{"formula": "Ga3YN4", "sg": "No. 121", "xc": "r2SCAN+D3(BJ)", "calculated band-gap energy [eV]": 2.15}
{"formula": "LaSb2B2N", "sg": "No. 139", "xc": "DFT-HSE06", "calculated band-gap energy [eV]": 0.00}
{"formula": "HfV5C3N3", "sg": "P3m1", "xc": "DFT-HSE06", "calculated band-gap energy [eV]": 0.00}
{"formula": "La2NCl", "sg": "R-3m", "case": "on the lattice of La2CCl", "xc": "DFT-PBEsol", "calculated band-gap energy [eV]": 0.00}